PBEsol gives trigonal Co10Fe3Pt in #156 an electronic DOS in a window of about ±0.4 eV centered on the Fermi energy of 1.177 states/eV per atom, a spin polarization near EF of -38.47 % and a maximum local spin moment of 2.352 μB.
PBE gives ilmenite cadmium metastannate in #148 (remark: doubtful: it includes the strain energy of another functional's geometry) an energy relative to the C2/m phase of -80.83 meV per atom.
r2SCAN+D3(BJ) gives trigonal HfSSe3Sn in #156 (+2% biaxial strain in the (0001) plane) a unit-cell parameter a of 3.819 Å, a cell length c of 12.12 Å, a D_calc of 6.143 g/cc, a mean nearest-neighbour distance of 2.663 Å, a minimum distance from Hf to its nearest neighbors of 2.677 Å and a maximum first-shell Hf–neighbour separation r_max of 2.680 Å.
PET-MAD-S 1.6 (machine-learned potential) predicts that tetragonal BaHfS2Sb2 in #99 has a cell volume per atom of 26 Å3/atom.